First-principles data

BaMn2Ga9 [P6/mmm]
functional: r²SCAN
plasma energy ħω_p: 3.24 eV
square root of the mean-square Fermi velocity: 4.22 ×10⁵ m/s
bulk resistivity × electron mean free path: 20.9 ×10⁻¹⁶ Ω m²
minimum plasma energy ħω_p: 2.75 eV
largest intraband plasma frequency: 4.05 eV
ρ × λ (best axis): 13.9 ×10⁻¹⁶ Ω m²

V4MoAl [#123]
functional: r²SCAN
plasma energy ħω_p: 3.57 eV
square root of the mean-square Fermi velocity: 3.73 ×10⁵ m/s
bulk resistivity × electron mean free path: 15.5 ×10⁻¹⁶ Ω m²
minimum plasma energy ħω_p: 2.14 eV
largest intraband plasma frequency: 4.10 eV
ρ × λ (best axis): 12.1 ×10⁻¹⁶ Ω m²

FeCo2 [#139]
functional: r²SCAN
plasma energy ħω_p: 7.08 eV
square root of the mean-square Fermi velocity: 5.56 ×10⁵ m/s
bulk resistivity × electron mean free path: 6.86 ×10⁻¹⁶ Ω m²
minimum plasma energy ħω_p: 6.45 eV
largest intraband plasma frequency: 7.38 eV
ρ × λ (best axis): 5.80 ×10⁻¹⁶ Ω m²

CaZnGa [P63/mmc]
functional: r²SCAN
plasma energy ħω_p: 4.60 eV
square root of the mean-square Fermi velocity: 6.13 ×10⁵ m/s
bulk resistivity × electron mean free path: 16.2 ×10⁻¹⁶ Ω m²
minimum plasma energy ħω_p: 3.73 eV
largest intraband plasma frequency: 5.98 eV
ρ × λ (best axis): 9.64 ×10⁻¹⁶ Ω m²

ScAl3 (scandium trialuminide) [#166]
functional: r²SCAN
plasma energy ħω_p: 4.14 eV
square root of the mean-square Fermi velocity: 6.25 ×10⁵ m/s
bulk resistivity × electron mean free path: 19.2 ×10⁻¹⁶ Ω m²
minimum plasma energy ħω_p: 3.77 eV
largest intraband plasma frequency: 4.32 eV
ρ × λ (best axis): 17.8 ×10⁻¹⁶ Ω m²

Ag6InO8Cl [#225]
functional: r²SCAN
plasma energy ħω_p: 1.83 eV
square root of the mean-square Fermi velocity: 1.99 ×10⁵ m/s
bulk resistivity × electron mean free path: 30.8 ×10⁻¹⁶ Ω m²

Y3Pt4Al4 [#71]
functional: r²SCAN
plasma energy ħω_p: 3.72 eV
square root of the mean-square Fermi velocity: 4.05 ×10⁵ m/s
bulk resistivity × electron mean free path: 16.3 ×10⁻¹⁶ Ω m²
minimum plasma energy ħω_p: 3.01 eV
largest intraband plasma frequency: 4.81 eV
ρ × λ (best axis): 10.3 ×10⁻¹⁶ Ω m²

ordered ZrGa0.75Al0.25 [#25]
functional: r²SCAN
plasma energy ħω_p: 3.93 eV
square root of the mean-square Fermi velocity: 4.54 ×10⁵ m/s
bulk resistivity × electron mean free path: 14.9 ×10⁻¹⁶ Ω m²
minimum plasma energy ħω_p: 2.84 eV
largest intraband plasma frequency: 5.28 eV
ρ × λ (best axis): 7.84 ×10⁻¹⁶ Ω m²

Hf2Rh4Pt2B [#139]
functional: r²SCAN
plasma energy ħω_p: 3.14 eV
square root of the mean-square Fermi velocity: 3.14 ×10⁵ m/s
bulk resistivity × electron mean free path: 17.4 ×10⁻¹⁶ Ω m²
minimum plasma energy ħω_p: 3.07 eV
largest intraband plasma frequency: 3.17 eV
ρ × λ (best axis): 16.6 ×10⁻¹⁶ Ω m²

CaCu2Ga [#166]
functional: r²SCAN
plasma energy ħω_p: 6.35 eV
square root of the mean-square Fermi velocity: 8.90 ×10⁵ m/s
bulk resistivity × electron mean free path: 11.5 ×10⁻¹⁶ Ω m²
minimum plasma energy ħω_p: 3.53 eV
largest intraband plasma frequency: 7.36 eV
ρ × λ (best axis): 8.89 ×10⁻¹⁶ Ω m²

La2Ni4AlP3 [P-4m2]
functional: r²SCAN
plasma energy ħω_p: 3.74 eV
square root of the mean-square Fermi velocity: 4.27 ×10⁵ m/s
bulk resistivity × electron mean free path: 15.7 ×10⁻¹⁶ Ω m²
minimum plasma energy ħω_p: 2.93 eV
largest intraband plasma frequency: 4.09 eV
ρ × λ (best axis): 12.8 ×10⁻¹⁶ Ω m²

PtSbS4 [#12]
functional: r2SCAN+rVV10
plasma energy ħω_p: 2.00 eV
square root of the mean-square Fermi velocity: 2.20 ×10⁵ m/s
bulk resistivity × electron mean free path: 28.2 ×10⁻¹⁶ Ω m²
minimum plasma energy ħω_p: 1.36 eV
largest intraband plasma frequency: 2.28 eV
ρ × λ (best axis): 21.8 ×10⁻¹⁶ Ω m²

Sc6Ni2Ag [Immm]
functional: r²SCAN
plasma energy ħω_p: 1.54 eV
square root of the mean-square Fermi velocity: 1.33 ×10⁵ m/s
bulk resistivity × electron mean free path: 30.2 ×10⁻¹⁶ Ω m²
minimum plasma energy ħω_p: 1.31 eV
largest intraband plasma frequency: 1.90 eV
ρ × λ (best axis): 20.4 ×10⁻¹⁶ Ω m²

BaFe2Ga3 [#63]
functional: r²SCAN
plasma energy ħω_p: 1.80 eV
square root of the mean-square Fermi velocity: 2.04 ×10⁵ m/s
bulk resistivity × electron mean free path: 33.4 ×10⁻¹⁶ Ω m²
minimum plasma energy ħω_p: 1.47 eV
largest intraband plasma frequency: 2.30 eV
ρ × λ (best axis): 21.1 ×10⁻¹⁶ Ω m²

Sc9InAl2 [P4/mmm]
functional: r²SCAN
plasma energy ħω_p: 2.52 eV
square root of the mean-square Fermi velocity: 2.86 ×10⁵ m/s
bulk resistivity × electron mean free path: 24.6 ×10⁻¹⁶ Ω m²
minimum plasma energy ħω_p: 2.19 eV
largest intraband plasma frequency: 2.67 eV
ρ × λ (best axis): 22.2 ×10⁻¹⁶ Ω m²

Ca2RhCuIn [#44]
functional: r²SCAN
plasma energy ħω_p: 4.59 eV
square root of the mean-square Fermi velocity: 5.75 ×10⁵ m/s
bulk resistivity × electron mean free path: 14.3 ×10⁻¹⁶ Ω m²
minimum plasma energy ħω_p: 3.54 eV
largest intraband plasma frequency: 6.13 eV
ρ × λ (best axis): 8.94 ×10⁻¹⁶ Ω m²

FeNi6Rh [#187]
functional: r²SCAN
plasma energy ħω_p: 5.28 eV
square root of the mean-square Fermi velocity: 3.61 ×10⁵ m/s
bulk resistivity × electron mean free path: 9.15 ×10⁻¹⁶ Ω m²
minimum plasma energy ħω_p: 5.07 eV
largest intraband plasma frequency: 5.38 eV
ρ × λ (best axis): 8.92 ×10⁻¹⁶ Ω m²

LaSe3 [#63]
functional: r2SCAN+rVV10
plasma energy ħω_p: 6.30 eV
square root of the mean-square Fermi velocity: 14.6 ×10⁵ m/s
bulk resistivity × electron mean free path: 18.1 ×10⁻¹⁶ Ω m²
minimum plasma energy ħω_p: 0.45 eV
largest intraband plasma frequency: 7.73 eV
ρ × λ (best axis): 12.1 ×10⁻¹⁶ Ω m²

LaNi2Zn9 [#141]
functional: r²SCAN
plasma energy ħω_p: 3.01 eV
square root of the mean-square Fermi velocity: 2.89 ×10⁵ m/s
bulk resistivity × electron mean free path: 17.8 ×10⁻¹⁶ Ω m²
minimum plasma energy ħω_p: 2.89 eV
largest intraband plasma frequency: 3.07 eV
ρ × λ (best axis): 17.3 ×10⁻¹⁶ Ω m²

LaYAgGa [#216]
functional: r²SCAN
plasma energy ħω_p: 2.02 eV
square root of the mean-square Fermi velocity: 2.37 ×10⁵ m/s
bulk resistivity × electron mean free path: 34.7 ×10⁻¹⁶ Ω m²

Y3CuAg [#63]
functional: r²SCAN
plasma energy ħω_p: 2.99 eV
square root of the mean-square Fermi velocity: 3.72 ×10⁵ m/s
bulk resistivity × electron mean free path: 22.5 ×10⁻¹⁶ Ω m²
minimum plasma energy ħω_p: 1.14 eV
largest intraband plasma frequency: 3.58 eV
ρ × λ (best axis): 16.0 ×10⁻¹⁶ Ω m²

CoGa4 [#166]
functional: r²SCAN
plasma energy ħω_p: 6.08 eV
square root of the mean-square Fermi velocity: 8.32 ×10⁵ m/s
bulk resistivity × electron mean free path: 11.3 ×10⁻¹⁶ Ω m²
minimum plasma energy ħω_p: 3.44 eV
largest intraband plasma frequency: 7.03 eV
ρ × λ (best axis): 8.55 ×10⁻¹⁶ Ω m²

Sc5Au4Al [#123]
functional: r²SCAN
plasma energy ħω_p: 4.40 eV
square root of the mean-square Fermi velocity: 5.02 ×10⁵ m/s
bulk resistivity × electron mean free path: 13.5 ×10⁻¹⁶ Ω m²
minimum plasma energy ħω_p: 3.44 eV
largest intraband plasma frequency: 4.81 eV
ρ × λ (best axis): 11.9 ×10⁻¹⁶ Ω m²

Y3PtSn3 [#12]
functional: r²SCAN
plasma energy ħω_p: 2.44 eV
square root of the mean-square Fermi velocity: 3.28 ×10⁵ m/s
bulk resistivity × electron mean free path: 29.6 ×10⁻¹⁶ Ω m²
minimum plasma energy ħω_p: 1.95 eV
largest intraband plasma frequency: 2.70 eV
ρ × λ (best axis): 23.3 ×10⁻¹⁶ Ω m²

Y4Pd12Si [Im-3m]
functional: r²SCAN
plasma energy ħω_p: 2.39 eV
square root of the mean-square Fermi velocity: 4.62 ×10⁵ m/s
bulk resistivity × electron mean free path: 43.6 ×10⁻¹⁶ Ω m²

CaCu5-type ThNi5
functional: r²SCAN
plasma energy ħω_p: 3.69 eV
square root of the mean-square Fermi velocity: 3.00 ×10⁵ m/s
bulk resistivity × electron mean free path: 12.2 ×10⁻¹⁶ Ω m²
minimum plasma energy ħω_p: 3.44 eV
largest intraband plasma frequency: 4.15 eV
ρ × λ (best axis): 9.55 ×10⁻¹⁶ Ω m²

YMg2Pd4Zn [#166]
functional: r²SCAN
plasma energy ħω_p: 5.79 eV
square root of the mean-square Fermi velocity: 7.12 ×10⁵ m/s
bulk resistivity × electron mean free path: 11.0 ×10⁻¹⁶ Ω m²
minimum plasma energy ħω_p: 5.04 eV
largest intraband plasma frequency: 6.13 eV
ρ × λ (best axis): 9.89 ×10⁻¹⁶ Ω m²

CaPdAu4 [#216]
functional: r²SCAN
plasma energy ħω_p: 4.65 eV
square root of the mean-square Fermi velocity: 8.39 ×10⁵ m/s
bulk resistivity × electron mean free path: 19.3 ×10⁻¹⁶ Ω m²

AsIF3 [#7]
functional: r2SCAN+rVV10
plasma energy ħω_p: 3.62 eV
square root of the mean-square Fermi velocity: 10.5 ×10⁵ m/s
bulk resistivity × electron mean free path: 42.6 ×10⁻¹⁶ Ω m²
largest intraband plasma frequency: 5.73 eV
ρ × λ (best axis): 19.6 ×10⁻¹⁶ Ω m²

Mg5In3 [Fmmm]
functional: r²SCAN
plasma energy ħω_p: 7.38 eV
square root of the mean-square Fermi velocity: 11.5 ×10⁵ m/s
bulk resistivity × electron mean free path: 11.0 ×10⁻¹⁶ Ω m²
minimum plasma energy ħω_p: 6.80 eV
largest intraband plasma frequency: 7.97 eV
ρ × λ (best axis): 9.79 ×10⁻¹⁶ Ω m²

Mg6PtAu [#166]
functional: r²SCAN
plasma energy ħω_p: 6.95 eV
square root of the mean-square Fermi velocity: 11.0 ×10⁵ m/s
bulk resistivity × electron mean free path: 11.4 ×10⁻¹⁶ Ω m²
minimum plasma energy ħω_p: 6.78 eV
largest intraband plasma frequency: 7.03 eV
ρ × λ (best axis): 11.0 ×10⁻¹⁶ Ω m²

YMg3Ni7Rh [R3m]
functional: r²SCAN
plasma energy ħω_p: 3.07 eV
square root of the mean-square Fermi velocity: 2.37 ×10⁵ m/s
bulk resistivity × electron mean free path: 14.2 ×10⁻¹⁶ Ω m²
minimum plasma energy ħω_p: 2.89 eV
largest intraband plasma frequency: 3.15 eV
ρ × λ (best axis): 13.6 ×10⁻¹⁶ Ω m²